Computed values

zirconia [No. 137], +1% uniaxial strain parallel to [110] | GW (G0W0 from PBE) | calculated Eg^dir 5.592 eV [measured: ZrO2 (tetragonal, P42/nmc): smallest direct gap 5.87 eV (film, nanostructure, 5 nm layers in Al2O3 nanolaminate, Al2O3 absorption subtracted, optical transmission and reflection)]
In5P4As [No. 44], +3% uniaxial strain parallel to [010] | PBE | average volume per atom 27.4 Å^3/atom